ordered Ga0.25Al0.75N (#215) by LDA -> hole mass (harmonic mean over directions) 0.986 m_e
Zn3Mg2Se2O3 (#1), keeping the Mg2Zn3S2O3 lattice by r2SCAN -> hole mass (harmonic mean over directions) 1.996 m_e
SrAg2S2 (I4/mmm) by optB88-vdW -> hole mass (harmonic mean over directions) 0.558 m_e, shear modulus (Hill average) 17.92 GPa, Young's modulus (Hill average) 49.10 GPa, elastic constant C11 106.8 GPa, elastic constant C12 45.49 GPa
ordered Sr0.25Ca0.75Po (#221) by PBEsol -> hole mass (harmonic mean over directions) 0.214 m_e, median energy of the optical transitions 4.152 eV
YbLiSe2 (#166) by PBEsol (remark: 4f levels left out) -> hole mass (harmonic mean over directions) 0.608 m_e, shear modulus (Hill average) 30.83 GPa, Young's modulus (Hill average) 76.08 GPa, elastic constant C11 107.2 GPa, elastic constant C12 27.84 GPa
CAsF5N2OSe2 (#14) by HISS (remark: doubtful) -> hole mass (harmonic mean over directions) 7.510 m_e
ordered Al0.75Ga0.25O (#5), (001) in-plane biaxial strain of +2%, no out-of-plane cell relaxation by r2SCAN (remark: doubtful) -> hole mass (harmonic mean over directions) 1.364 m_e
GaP (#205) by PBEsol (remark: doubtful: the gap is so narrow that the bands may be inverted) -> hole mass (harmonic mean over directions) 0.086 m_e [observed: GaP (F-43m): hole mass = 0.5 m_e (mean value)]
Zr2PtNiSi2 (R3m) by r2SCAN -> hole mass (harmonic mean over directions) 0.766 m_e, shear modulus (Hill average) 76.65 GPa, Young's modulus (Hill average) 198.3 GPa, elastic constant C11 260.6 GPa, elastic constant C12 112.5 GPa
C4H10N4O2 (#2), at a pressure of 1 GPa by rVV10 (remark: doubtful: the cells may differ in a second way, such as a distortion that only some of them made, so their differences needn't come from the stated change) -> hole mass (harmonic mean over directions) 4.870 m_e
Ni2In-type BaF2, at a pressure of 16 GPa by r2SCAN+D3(BJ) -> hole mass (harmonic mean over directions) 1.939 m_e, median energy of the optical transitions 14.30 eV
SeO3 (#63) by LDA (remark: doubtful: it relaxed to a cell whose proportions differ from the given one's by over 8%) -> hole mass (harmonic mean over directions) 1.928 m_e
Ga3Fe (#136), [100] axis strained uniaxially by +1.5% by GLLB-SC -> hole mass (harmonic mean over directions) 1.059 m_e
C4H12Br4FeAs (#216), at a pressure of 2 GPa by r2SCAN+D3(BJ) -> hole mass (harmonic mean over directions) 0.879 m_e, largest spin moment on one atom 3.829 μB
Zn3Cd3S2Se4 (#6) by GLLB-SC -> hole mass (harmonic mean over directions) 0.339 m_e
SnTlCsF6 (#149) by PBEsol+D3(BJ) (remark: doubtful: it relaxed to a cell whose proportions differ from the given one's by over 8%) -> hole mass (harmonic mean over directions) 4.267 m_e